First-principles data

Crystal  Symmetry  Case  Functional  ΔE relative to the Cm ordered structure (75% unlike pairs) [meV atom⁻¹]
ordered Ge0.5Si0.5O2  Cm  Cm order with 25% unlike pairs  MACE-MPA-0 (machine-learned potential)  -0.557